Within PBEsol, a substitutional Y impurity at the Sc site (Y_{Sc}) in CsCl-type ScAu (1-in-16 replacement) is found to have a density of states within about 0.4 eV of the Fermi energy of 0.822 states/eV per atom.